scalar-relativistic LDA predicts that a two-atom system of uncharged Ca and La in free space (lowest electronic state found, head-on collision, by centre-of-mass energy) (remark: not checked against measurements) has a closest-approach distance at 1000 eV of 0.605 Å and a closest-approach distance at 3000 eV of 0.4217 Å.

scalar-relativistic r2SCAN predicts that a two-atom system of uncharged K and Xe in free space (lowest electronic state found, head-on collision, by centre-of-mass energy) (remark: not checked against measurements) has a closest-approach distance at 1000 eV of 0.606 Å and a closest-approach distance at 3000 eV of 0.4129 Å.

scalar-relativistic MP2 gives an isolated pair of neutral Mg and Ge atoms (lowest electronic state found, head-on collision, by centre-of-mass energy) (remark: not checked against measurements) a closest-approach distance at 1000 eV of 0.4557 Å and a closest-approach distance at 3000 eV of 0.3018 Å.

scalar-relativistic PBE0 gives a two-atom system of uncharged Nb and Au in free space (lowest electronic state found, head-on collision, by centre-of-mass energy) (remark: not checked against measurements) a closest-approach distance at 1 eV of 1.962 Å, a closest-approach distance at 3 eV of 1.870 Å, a closest-approach distance at 10 eV of 1.687 Å, a closest-approach distance at 30 eV of 1.464 Å, a closest-approach distance at 100 eV of 1.200 Å and a closest-approach distance at 300 eV of 0.966 Å.

scalar-relativistic CCSD(T) gives a two-atom system of uncharged K and Ir in free space (lowest electronic state found, head-on collision, by centre-of-mass energy) (remark: not checked against measurements; lacks spin-orbit coupling, which matters here) a closest-approach distance at 1 eV of 1.933 Å, a closest-approach distance at 3 eV of 1.765 Å, a closest-approach distance at 10 eV of 1.549 Å, a closest-approach distance at 30 eV of 1.331 Å and a closest-approach distance at 100 eV of 1.072 Å.

scalar-relativistic LDA gives an isolated pair of neutral Cd and La atoms (lowest electronic state found, head-on collision, by centre-of-mass energy) (remark: not checked against measurements) a closest-approach distance at 1 eV of 2.317 Å, a closest-approach distance at 3 eV of 2.131 Å, a closest-approach distance at 10 eV of 1.846 Å, a closest-approach distance at 30 eV of 1.550 Å, a closest-approach distance at 100 eV of 1.236 Å and a closest-approach distance at 300 eV of 0.985 Å.

scalar-relativistic ωB97M-V predicts that a two-atom system of uncharged Ti and Tc in free space (lowest electronic state found, head-on collision, by centre-of-mass energy) (remark: not checked against measurements) has a closest-approach distance at 1000 eV of 0.583 Å and a closest-approach distance at 3000 eV of 0.4017 Å.

scalar-relativistic PBE0 predicts that an isolated pair of neutral Ge and Zr atoms (lowest electronic state found, head-on collision, by centre-of-mass energy) (remark: not checked against measurements) has a closest-approach distance at 1 eV of 1.860 Å, a closest-approach distance at 3 eV of 1.775 Å, a closest-approach distance at 10 eV of 1.604 Å, a closest-approach distance at 30 eV of 1.373 Å, a closest-approach distance at 100 eV of 1.093 Å and a closest-approach distance at 300 eV of 0.841 Å.